[PBEsol on HSE06 geometries] HfO2 on GaAs(110), model's 36 As atoms bonded to four Ga in the GaAs in a stack (remark: atoms' shifts narrowly missed their lab check; one small model of the interface): site-averaged As 3d XPS binding energy shift from the mean peak position inside the GaAs (initial-state approximation) = 0.01 eV, minimum initial-state As 3d core-level shift relative to the mean line inside the GaAs = -0.15 eV, maximum arsenic 3d binding-energy shift neglecting final-state relaxation, relative to the GaAs-interior mean = 0.13 eV